First-principles data

Task: estimate the HSE06 hybrid DFT result for ZnCs2OF2 (Cmcm, orthorhombic).
Answer: calculated bandgap energy 3.7 eV

Q: What does r²SCAN+rVV10 give for HgGeSe (P21/m)?
A: The magnetization M is 0.0 μB per atom.

Task: estimate the r²SCAN+DMFT at 600 K, paramagnetic result for Cu5Ag4O10 (P-1, triclinic) (double counting: following, bands: r2scan, kelvin: 600).
Answer: charge gap of the paramagnetic DMFT solution 0.0 eV, effective mass enhancement from dynamical mean-field theory 1.26, γ_DMFT per f.u. 13.5 mJ/(mol K²), largest long-lived local moment along one axis in paramagnetic DMFT 0.16 Bohr magnetons and maximum DMFT instantaneous local moment √⟨m_z²⟩ 0.84 Bohr magnetons

Q: What does r2SCAN meta-GGA give for Y5B (P2_1/c, monoclinic)?
A: The D_calc is 4.38 g/cm³, the E_hull (compound itself excluded from the hull) is 22 meV atom⁻¹ and the DOS at the Fermi level is 0.77 per eV per atom.

Q: What does r2SCAN meta-GGA give for Fe4LiN4(100) surface (P-43m, cubic)?
A: The surface energy is 1.0 J/m^2.

Q: What does r2SCAN meta-GGA give for GaAlBN3 (R3m)?
A: The heat of formation is -0.9 eV/atom.

Q: What does r²SCAN+U give for Ni2GeO4 (Fd-3m, cubic)?
A: The spin-spiral stabilization energy relative to the most stable collinear configuration is 0.8 meV per magnetic atom, the magnitude of the spin-spiral wave vector q is 344 ° per nm, the spin-spiral wavelength λ is 10 Å and the angle away from parallel or antiparallel alignment for the spiral's nearest rotating spins is 71 degrees.

Q: What does r2SCAN meta-GGA give for Ni2TaSi (Pmn21)?
A: The D_calc is 10.82 g/cm³, the E_hull (compound itself excluded from the hull) is 80 meV atom⁻¹, the E_coh is 6.03 eV/atom and the DOS at the Fermi level is 0.62 per eV per atom.

Task: estimate the r2SCAN meta-GGA result for TiCa3BaAs4 (P-43n, cubic).
Answer: magnetization M 0.0 μB per atom

Task: estimate the r2SCAN meta-GGA result for Pb7C2 (Pmma).
Answer: heat of formation 0.3 eV/atom

Task: estimate the r²SCAN+rVV10 result for InCdSbTe (R3m, rhombohedral).
Answer: mean atomic volume 35 Å^3/atom

Task: estimate the HSE06 with spin-orbit coupling result for PdSiS3 (C2/m, monoclinic).
Answer: calculated bandgap energy 2.3 eV

Q: What does HSE06 hybrid DFT give for NbRuLiNaO6 (Pc, monoclinic)?
A: The calculated bandgap energy is 1.6 eV.

Q: What does r²SCAN+U give for MnFeO5P (C2/c, monoclinic)?
A: The heat of formation is -2.2 eV/atom.

Task: estimate the r2SCAN meta-GGA result for MoMgNa2O4 (Pmn2_1, orthorhombic).
Answer: mean atomic volume 13 Å^3/atom

Q: What does HSE06 with spin-orbit coupling give for Bi8Te3 (R-3m)?
A: The calculated bandgap energy is 0.0 eV.

Task: estimate the r²SCAN+rVV10 result for GeNb2O7 (P1, triclinic).
Answer: magnetization M 0.0 μB per atom

Q: What does r2SCAN meta-GGA give for Au4Ti (I4/m, tetragonal)?
A: The D_calc is 16.34 g/cm³, the E_hull (compound itself excluded from the hull) is -12 meV atom⁻¹ and the DOS at the Fermi level is 0.38 per eV per atom.

Q: What does HSE06 hybrid DFT give for Fe3LaSrO7 (P2_1, monoclinic)?
A: The maximum local magnetic moment is 3.74 Bohr magnetons, the magnetic polarization J is 0.00 T and the E(lowest non-FM order) − E(FM) is -162 meV per magnetic atom.

Task: estimate the r2SCAN meta-GGA result for AlOsVTi (F-43m, cubic).
Answer: D_calc 9.04 g/cm³, E_hull (compound itself excluded from the hull) 37 meV atom⁻¹, E_coh 5.81 eV/atom and DOS at the Fermi level 0.72 per eV per atom

Q: What does r2SCAN meta-GGA give for WCrN2 (Cmcm, orthorhombic)?
A: The G is 124.5 GPa and the Young's modulus of elasticity is 323 GPa.

Task: estimate the r2SCAN meta-GGA result for ScAg3O3 (P2_1/m, monoclinic).
Answer: magnetization M 0.0 μB per atom

Q: What does r2SCAN meta-GGA give for anatase-type ZrO2 (non-spin-polarized)?
A: The D_calc is 4.75 g/cm³ and the E_coh is 7.48 eV/atom.
In the lab, ZrO2 (baddeleyite, P21/c) shows a density of 5.73 g/cm³ (single crystal, approximate, natural mineral). In the lab, ZrO2 (phase not stated) shows a cohesive energy of 7.573 eV per atom (heats of formation).

Q: What does r²SCAN+rVV10 give for In2TeSe (P-6m2, hexagonal)?
A: The D_calc is 5.58 g/cm³, the E_hull (compound itself excluded from the hull) is 19 meV atom⁻¹ and the E_coh is 3.15 eV/atom.